Simulation summary

| crystal | space group | system | theory | remark | result |
|---|---|---|---|---|---|
| HfCrCu6 | P4/mmm | superlattice with 1/1 periodicity | vdW-DF-cx | doubtful: it includes the strain energy of another functional's geometry | E_f 0.20 eV per atom |
| Ag2SiSTe2 | Cmc2_1 | - | SCAN | doubtful: it includes the strain energy of another functional's geometry | E_f -0.15 eV per atom |
| Ba2AlGaSn2H2 | P3m1 | superlattice with 1/1 periodicity | r2SCAN meta-GGA | - | electron effective mass 0.08 m0 |
| LaSCl | P4/nmm | - | DFT (PBEsol) | - | E_f -2.31 eV per atom |